First-principles data

monoclinic zirconium dioxide, niobium–fluorine complex (Nb_{Zr}–Fᵢ), charge -1, spin 1/2, about C1 symmetry, nucleus: Zr with 7 O at 2.04 to 2.30 Å, 3.8 Å from the atom with the most spin by hybrid DFT (HSE06) (remark: hardly checked against measurements for such a metal; the isotropic part is numerically unsure by about 3 MHz; the isotropic part lacks core polarization) -> isotropic component of the ⁹¹Zr hyperfine tensor -6.92 MHz